Ba$_{2}$FeTaO$_{6}$ (barium iron tantalate) (Fm$\bar{3}$m, #225), neutral Fe antisite on the Ta site, 40-atom cell / DFT-PBEsol (remark: not the ground state; doubtful: the moment doesn't fit the electron count, so bands are partly filled on this k-mesh) / total spin moment m$_{s}$ of the cell 22.33 Bohr magnetons / maximum site-projected spin moment 3.918 Bohr magnetons
Sr$_{4}$GeS$_{5}$ (I4, #79), In incorporated on the Sr sublattice, 1 in 16 / DFT-r2SCAN / total spin moment m$_{s}$ of the cell 1 Bohr magnetons / maximum site-projected spin moment 0.286 Bohr magnetons
tetragonal SiS2 (I-42d), Fe substituting for Si, 6.25% Fe / WC / total spin moment m$_{s}$ of the cell 4 Bohr magnetons / maximum site-projected spin moment 3.047 Bohr magnetons
CaBi$_{2}$ZrO$_{6}$ (R3, #146), neutral Bi vacancy (site 1 of 2), 30-atom cell / DFT-r2SCAN / total spin moment m$_{s}$ of the cell 1 Bohr magnetons / maximum site-projected spin moment 0.311 Bohr magnetons
brannerite UTi$_{2}$O$_{6}$, Sc incorporated on the Ti sublattice, 1 in 8 / DFT-HSE06 / total spin moment m$_{s}$ of the cell 7 Bohr magnetons / maximum site-projected spin moment 1.621 Bohr magnetons
GeS$_{2}$ (germanium(IV) sulfide) (I$\bar{4}$2d, #122), Fe incorporated on the Ge sublattice, 1 in 16 / DFT-PBEsol / total spin moment m$_{s}$ of the cell 4 Bohr magnetons / maximum site-projected spin moment 2.678 Bohr magnetons
BGe$_{5}$N$_{8}$ (P1, #1), far pair / DFT-PBEsol (remark: doubtful: the moment doesn't fit the electron count, so bands are partly filled on this k-mesh) / total spin moment m$_{s}$ of the cell 1.5 Bohr magnetons / maximum site-projected spin moment 0.298 Bohr magnetons
6H-zinc sulphide, Zr incorporated on the Zn sublattice (site 3 of 3), 1 in 18 / RS-DDH (remark: doubtful) / total spin moment m$_{s}$ of the cell 2 Bohr magnetons / maximum site-projected spin moment 1.174 Bohr magnetons